DFT results

Formula & Functional & net magnetic moment μ [μ_B/atom] \\
\hline
MgCu2-type YPt2 & r2SCAN & 0.00 \\